* Ba2VO4 in P21/c, (001) surface, on: cation, u: V 4: r²SCAN+U with 4 eV on V adsorption energy of CO on a metal or metalloid ion -0.30 eV, adsorption energy of H2O on a metal or metalloid ion -1.13 eV, adsorption energy of CO on a metal or metalloid ion less that of H2O 0.84 eV